formula, symmetry, method, remark, net magnetic moment μ [Bohr magnetons per atom]
CdAuI3, Fddd, PBE, -, 0.00
Li13Co6FeO20, "Cm, no. 8", r2SCAN+U, the magnetic order is undecided, 0.00